First-principles data

At the r2SCAN+rVV10 level, wurtzite-type GaN with calcium substituted on 12.5% and zirconium on 12.5% of the cation sites (single-domain, fully relaxed Ga36Ca6Zr6N48 supercell, one special quasi-random structure) (remark: this method missed its lab check) shows a piezoelectric charge constant d33 of 9.6 pm/V, a piezoelectric charge constant d31 of -3.9 pm/V, a piezoelectric charge constant d15 of -3.9 pm/V and a clamped-film piezoelectric coefficient d33,f along c of 5.96 pm/V.
At the TASK level, strontium nickel germanide (SrNi2Ge) [P63/mmc] (remark: not checked against measurements) shows an A_FS (sum of spin-up and spin-down) of 28.3 Å⁻², a ⟨v_F⟩ of 6.73 ×10⁵ m/s and a Fermi-level DOS per atom of 0.511 states/(eV atom).